Compound; Space group; System; Method; Valence band maximum below the vacuum level [eV]
Ba6CoIn2Ta3O18; R-3m; (10-14) surface, ISPIN = 1; r²SCAN+rVV10; 3.98
SrZrN2; R-3m; (10-14) surface; r2SCAN; 2.98
ordered ZnHf0.5Ti0.5N2; Pc; (0 1 0) surface; r2SCAN; 4.67
MgTeO4; Cmmm; (0 1 0) surface; r2SCAN; 7.73
Hf2ON2; P-3c1; (01-12) surface; r2SCAN; 4.43
Ca2MgTe3; R-3m; (01-15) surface; r²SCAN+rVV10; 5.09
K2Na2ZnAs2; R-3m; (10-11) surface; r²SCAN+rVV10; 2.40
MnRh2O4; P2/m; (0 0 1) surface; r²SCAN+U; 3.21
ordered Cd0.5Zn0.5MoN2; P-3m1; (0001) surface; r2SCAN; 4.60
Ba3Sc4O9; R-3; (01-12) surface; r2SCAN; 4.30
Zr3WN6; Cmc21; (110) surface; r2SCAN; 5.43
calcium telluride (CaTe); P63/mmc; (10-10) surface; r2SCAN; 5.02